Calculated properties

Formula & Space group & Case & Method & Remark & Result \\
\hline
La2NBr2 & P-3m1 & - & r2SCAN+D3(BJ) & - & average DOS within approximately ±0.2 eV of the Fermi level 0.378 states/eV per atom \\
B20 CrGe & P213 & - & PBEsol & - & average DOS within approximately ±0.2 eV of the Fermi level 0.977 states/eV per atom; spin polarization near the Fermi level 28.11 %; largest single-site spin moment (m$_{max}$) 0.741 μ_B \\
Ni$_{2}$PdTa & P4/mmm, #123 & in the unit cell of TaFeNi$_{2}$ & PBEsol+SOC & - & average DOS within approximately ±0.2 eV of the Fermi level 1.375 states/eV per atom; largest single-site spin moment (m$_{max}$) 0.000 μ_B \\
Ag7In & Fm-3m & - & vdW-DF-C09 & doubtful: the k-mesh, or the interpolation on it, may be too coarse & average DOS within approximately ±0.2 eV of the Fermi level 0.197 states/eV per atom \\
FePtSi & P6$_{3}$/mmc, #194 & - & HSE06 & - & average DOS within approximately ±0.2 eV of the Fermi level 0.347 states/eV per atom; spin polarization near the Fermi level -33.96 %; largest single-site spin moment (m$_{max}$) 3.385 μ_B \\
Y2Pt2In & Immm & - & r2SCAN & - & average DOS within approximately ±0.2 eV of the Fermi level 0.520 states/eV per atom \\
CoH$_{6}$K$_{2}$Mg & P$\bar{3}$m1, #164 & 10 GPa & r2SCAN+rVV10 & - & average DOS within approximately ±0.2 eV of the Fermi level 0.286 states/eV per atom \\
AlCoMnPt & F$\bar{4}$3m, #216 & - & LDA+SOC & - & average DOS within approximately ±0.2 eV of the Fermi level 0.399 states/eV per atom; largest single-site spin moment (m$_{max}$) 3.295 μ_B; largest magnitude of the atomic orbital moment μ$_{L}$ 0.046 μ_B \\
Ru$_{3}$V & Pm$\bar{3}$m, #221 & - & GW (G0W0 from PBEsol) & - & average DOS within approximately ±0.2 eV of the Fermi level 1.099 states/eV per atom; Fermi velocity averaged over the Fermi surface 4.431 10⁵ m/s \\
AlAs$_{2}$Hf$_{5}$Zr & Amm2, #38 & - & HSE06 & - & average DOS within approximately ±0.2 eV of the Fermi level 0.208 states/eV per atom \\
CoReS$_{4}$ & Cmmm, #65 & - & MGGAC & - & average DOS within approximately ±0.2 eV of the Fermi level 0.723 states/eV per atom \\
Ba2AgAl & R3m & - & SOGGA & - & average DOS within approximately ±0.2 eV of the Fermi level 0.800 states/eV per atom; Fermi velocity averaged over the Fermi surface 2.629 10⁵ m/s \\